Task: estimate the G0W0@ωB97X-D3(BJ)//ωB97X-D3(BJ) result for gaseous BCl (name: boron monochloride) (remark: not checked against measurements).
Answer: BE of occupied level 4 (levels counted from the highest, degeneracies grouped) 27.2 eV